Simulation summary

r2SCAN+rVV10 on a learned potential's paths predicts that migration of the In interstitial in ordered InAs0.875P0.125 [F-43m] (ion charge: 3, path: the easiest) has an activation barrier for hopping of 0.84 eV. RPA+ on r2SCAN's orbitals predicts that O vacancy (Vac_O) diffusion in rock-salt strontium oxide (2+ charge state) (remark: not checked against measurements) has a migration energy for a single jump over the shortest distance (3.65 Å) of 1.70 eV. r²SCAN predicts that migration of the As interstitial in β-silicon nitride (1+ charge state) (remark: this method missed its lab check) has an energy barrier to migration along [0 0 1] of 0.01 eV. RPA+ on HSE06's orbitals gives V migration by the interstitial mechanism in SiC (3C, charge +2, unpaired electrons: 3) (remark: If the spin changes on the way, to 1 unpaired electrons, the barrier in r2SCAN could be as low as 2.49 eV; If the spin changes on the way, to 1 unpaired electrons, the barrier in HSE06 could be as low as 2.58 eV; this method missed its lab check) a migration energy for three-dimensional diffusion of 2.97 eV. HSE gives migration of the La interstitial in GaN (gallium nitride) (3+ charge state) (remark: In r2SCAN a form with the displaced host atom further from the guest, or the host further rearranged, lies up to 0.8 eV below the lowest compact form) an energy barrier for migration within the (0 0 1) plane of 0.84 eV. RPA+ on r2SCAN's orbitals predicts that migration of the Si interstitial in bixbyite indium oxide (4+ charge state) (remark: this method missed its lab check) has a migration energy for three-dimensional diffusion of 2.35 eV. HSE predicts that migration of the Mo interstitial in hexagonal lanthanum oxide (2+ charge state) (remark: The lowest form's or the saddle's largest moves, in the smaller cell and then in HSE06, add up to over 0.8 Å, so HSE06's value is less sure; If the spin changes on the way, to 2 unpaired electrons, the barrier in r2SCAN could be as low as 2.43 eV; If the spin changes on the way, to 2 unpaired electrons, the barrier in HSE06 could be as low as 2.43 eV) has an energy barrier for migration within the (0 0 1) plane of 2.81 eV. HSE predicts that migration of the Cl interstitial in β-gallium oxide (1- charge state) has a migration energy (Em) parallel to [0 1 0] of 0.24 eV. r²SCAN predicts that migration of the F interstitial in zinc-blende boron nitride (1+ charge state) (remark: r2SCAN's barrier changed by +0.38 eV from the smaller supercell to the larger, so it may not be converged in the cell's size; this method missed its lab check) has a migration energy for three-dimensional diffusion of 1.57 eV. r²SCAN gives migration of the Hf interstitial in ZnSe (zinc selenide) (2+ charge state) (remark: this method missed its lab check) a migration energy for three-dimensional diffusion of 0.73 eV. r2SCAN on a learned potential's paths gives B vacancy (Vac_B) diffusion in FeB (iron monoboride) [Cmcm] (path: the easiest) an activation barrier for hopping of 0.69 eV. r²SCAN predicts that migration of the Be interstitial in AlAs (aluminum arsenide) (2+ charge state) has a migration energy for three-dimensional diffusion of 0.98 eV. r²SCAN predicts that Ti migration by the interstitial mechanism in MgO (rock-salt, charge +4) (remark: In r2SCAN another form that isn't compact lies up to 0.3 eV below the one that the barrier counts from; this method missed its lab check) has a migration energy for three-dimensional diffusion of 2.43 eV. HSE gives vacancy-assisted diffusion of substitutional Cd on Zn sites in ZnTe (zinc telluride) (2- charge state) a migration barrier in all three dimensions of 1.38 eV and an energy of the highest saddle point for an impurity jump of 0.98 eV. r²SCAN predicts that Si migration by the interstitial mechanism in HfO2 (polar orthorhombic, charge 0) (remark: this method missed its lab check) has an energy barrier to migration along [0 0 1] of 1.42 eV. HSE predicts that migration of the Hf interstitial in zinc-blende boron arsenide (2+ charge state) has a migration barrier in all three dimensions of 2.42 eV.